compound  space group  system  method  remark  magnetic moment [μ_B/atom]  expt.
Mn$_{2}$Cd$_{2}$SeTe$_{3}$  P3m1  -  DFT (PBE)  -  1.22  -
SnVSe$_{4}$  P2/m  under uniaxial strain of -4.5% in the [010] direction, other dimensions fixed  rVV10  -  0.00  -
HfCoSc$_{2}$Ge$_{3}$  Pnma  -  DFT (PBE)  -  0.00  -
VOCl  Pmmn  -  rev-vdW-DF2  -  0.67  -
Bi2Ni2Ga2O9  Pbam  -  PBE+U  -  0.13  -
TaTiO$_{4}$  Cmc2$_{1}$  -  r2SCAN meta-GGA  -  0.17  -
V$_{2}$Se$_{3}$Te  P3m1  -  r²SCAN+rVV10  -  0.39  -
Mn$_{4}$SeTe$_{3}$  P4mm  same cell size and shape as Fe$_{4}$SeTe$_{3}$  LAK  -  1.23  -
Mn$_{5}$CdSe$_{6}$  C2/m  same cell size and shape as CdMn$_{5}$Te$_{6}$  DFT (PBE)  -  1.87  -
Sc6Cr8Rh7Ga8  Fm-3m  -  DFT (PBE)  -  0.21  -
WMoCo5Ir  Amm2  -  SCAN  -  0.48  -
MnCrP8  C2  -  AM05  -  0.12  -
VHfN$_{2}$  P4/mmm  -  DFT (PBEsol)  -  0.21  -
VTe2  -  sheet  r2SCAN meta-GGA  doubtful  0.44  -
MgHgPtGd  F-43m  same cell size and shape as GdPtHgCd  DFT (PBE)  -  1.79  -
CrHf$_{2}$N$_{3}$  C2/c  -  r2SCAN meta-GGA  -  0.44  -
CoMoGe  P-62m  -  DFT-LDA  -  0.18  -
WFeBa$_{2}$O$_{6}$ double perovskite  Fm-3m  -  DFT-LDA  -  0.40  -
PdPtFe$_{2}$  Pmmm  -  rSCAN  -  1.74  -
Cu$_{2}$OSe  P-6m2  -  DFT (PBEsol)  -  0.04  -
Ga$_{4}$Cr  C2/m  (001) plane strained biaxially by +2%  DFT (PBE)  -  0.00  -
L10 NiFe  P4/mmm  (001) plane strained biaxially by -1%  LDA (VWN)  -  1.51  unstrained Fe0.5Ni0.5 (alloy, Fm-3m): saturation moment per atom 1.56 μB (single crystal, 300 K, disordered, volume magnetization)
Nb3Co3C  Fd-3m  -  DFT (PBE)  -  0.20  -
CoRh  R-3m  (11-20) plane strained biaxially by +1.2%  LAK  -  1.54  -